formula	space group	case	functional	remark	result
Sn3C2Ge	P3m1	at a pressure of 4 GPa	r²SCAN+rVV10	-	ΔV/V -6.356 %
mawbyite (H2PbFe2As2O10)	-	-3% biaxial strain parallel to (100), zero out-of-plane strain	PET-OMat-S (machine-learned potential)	-	energy relative to the unstrained structure 15.17 meV/atom; average in-plane stress (tensile positive) -7.318 GPa
V2S5	I4/mmm	-	revPBE	doubtful: it includes the strain energy of another functional's geometry	formation enthalpy -0.30 eV per atom
MgZn4CdO6	P3m1	+1.6% biaxial strain in the (0001) plane, other dimensions held	HSE06@PBE	-	calculated bandgap 1.89 eV